Calculated properties

compound	space group	method	wire-grid extinction ratio at 248 nm [dB]	wire-grid transmittance at 248 nm [%]
Fe2Rh5Ge	Pbam	Meep, on r2SCAN	22.6	47
IrLa6O12	R-3	Meep, on r2SCAN with the gap of HSE06	1.0	96
FeSi-type MnSi	-	Meep, on r2SCAN+rVV10	47.7	39
Ir3ThB2	P6/mmm	Meep, on r2SCAN	33.8	44
Sn3GeTe4	R3m	Meep, on r2SCAN+rVV10 with the gap of HSE06	13.8	41
FeCaSi4O10	P4/ncc	Meep, on r2SCAN+U with the gap of HSE06	0.1	98
ZnCd2Ba6	Fmmm	Meep, on r2SCAN	7.4	31
ZnV3	Pm-3n	Meep, on r2SCAN	26.1	53